Calculations on Cl6InK4Tl (C2/m) (+1.5% equibiaxial strain in (010)) with GGA-PBEsol yield a volume of 31.3 Å³/atom.

With PET-MAD-S 1.6 (machine-learned potential), we obtain for Ge4TiV2Zr3 (Amm2) (remark: without LO-TO splitting) a highest zone-center phonon frequency of 293 cm-1.

With SevenNet-l3i5 (machine-learned potential), we obtain for HgPb3S3Se (R3m) (remark: without LO-TO splitting) a highest zone-center phonon frequency of 224 cm-1.

With r²SCAN+rVV10, we obtain for CS2 (P42/mnm) (at a pressure of 0.5 GPa) a lattice constant a of 5.094 Å, a lattice constant c of 5.710 Å, a density of 1.707 g/cm³, a mean distance to the nearest neighbour of 1.551 Å, a shortest distance from C to its first shell of neighbours of 1.551 Å and a longest distance from C to its first shell of neighbours of 1.551 Å. Experiment gives CS2 (phase not stated) at ambient pressure a density of 1.5539 g/cm³ (157.5 K).

With rev-vdW-DF2, we obtain for C6H12N2PdS4 (P-1) (at a pressure of 3 GPa) (remark: doubtful) a mean electron effective mass of 4.68 m_e.

Calculations on Ca2MnBiO6 (C2/m) (-2.4% uniaxial strain along [010]) with GGA-PBEsol yield a volume of 12.2 Å³/atom.

Calculations on CaO6Ta2 (P4/mmm) with revTPSS (remark: doubtful) yield a mean electron effective mass of 0.41 m_e.

Calculations on C6H8N2O2 (P21/c) with HSE06+D3(BJ) yield a lowest optical phonon at the zone centre (negative if imaginary) of 40.46 cm⁻¹.

Calculations on KO2Y (P63/mmc) (at a pressure of 10 GPa) with r²SCAN yield a shear modulus (Hill average) of 66.74 GPa, a Young's modulus (Hill average) of 171.3 GPa, an elastic constant C11 of 253.2 GPa, an elastic constant C12 of 95.32 GPa and an elastic constant C13 of 74.51 GPa.

Calculations on Hf2Mn2Si4VZr (Cm) (+1.6% [010] uniaxial strain) with GGA-PBEsol yield a volume of 15.0 Å³/atom.

Calculations on C5CrMo2Si2 (P3m1) with MS2 yield a density of states within about 0.2 eV of the Fermi level of 0.313 states/eV per atom.

Calculations on MgPbSe2 (Pmmn) (shear strain of +3% between the [010] and [100] directions) with rev-vdW-DF2 yield an energy relative to the unstrained cell of 3.192 meV/atom and a shear stress of 1.174 GPa.

Calculations on MoPt (Pmma) (+3% equibiaxial strain in (001)) with HSE yield a density of states within about 0.2 eV of the Fermi level of 0.520 states/eV per atom and a mean Fermi velocity of 4.616 10⁵ m/s.

Calculations on Ca6Al2O (Fm-3m) (on the lattice of Ca6In2O) with SevenNet-l3i5 (machine-learned potential) yield a shear modulus (Hill average) of 14.29 GPa, a Young's modulus (Hill average) of 36.20 GPa, an elastic constant C11 of 39.17 GPa, an elastic constant C12 of 19.24 GPa, an elastic constant C44 of 18.19 GPa and a Poisson's ratio (Hill average) of 0.267.

With r²SCAN, we obtain for Ba2In5Al3 (P-4m2) (+1.5% biaxial strain in the (001) plane, other dimensions held) an energy relative to the unstrained cell of 3.367 meV/atom and a mean in-plane stress, positive in tension of 1.397 GPa.

Calculations on BaRu2Ge2 (Fddd) (at 4.5 GPa) with SevenNet-l3i5 (machine-learned potential) yield a volume of 20.9 Å³/atom.

Calculations on Ba2CdPb7 (P-4m2) with rVV10 (remark: doubtful: it includes the strain energy of another functional's geometry) yield a formation energy of -0.24 eV/atom.

With GGA-PBEsol, we obtain for B2 InPd a volume of 17.1 Å³/atom.

Calculations on C4Cl6Ge2O4Ru (P21/c) (at a pressure of 4 GPa) with rVV10 (remark: doubtful) yield a hole mass (harmonic mean over directions) of 3.576 m_e.

With vdW-DF-C09, we obtain for Fe7Pt (Pmmm) a density of states within about 0.2 eV of the Fermi level of 0.869 states/eV per atom, a spin polarisation near the Fermi level of -1.83 % and a largest spin moment on one atom of 2.670 μB.

With GGA-PBEsol, we obtain for CoFe3Si4 (R3) (+2.4% equibiaxial strain in (0001)) a lattice constant a of 6.371 Å, a lattice constant c of 7.542 Å, a density of 6.366 g/cm³, a mean distance to the nearest neighbour of 2.285 Å, a shortest distance from Fe to its first shell of neighbours of 2.297 Å and a longest distance from Fe to its first shell of neighbours of 2.776 Å.

With EAM (force field), we obtain for Co2CuNi (P21/m) (-3% [100] uniaxial strain) an energy relative to the unstrained cell of 6.244 meV/atom and a uniaxial stress, positive in tension of -5.806 GPa.

With r²SCAN, we obtain for Ir3Ni2Pd2 (R3m) a density of states within about 0.2 eV of the Fermi level of 1.205 states/eV per atom.

With HSE, we obtain for AlGaMgS3Se (Cc) a theoretical band gap of 2.43 eV.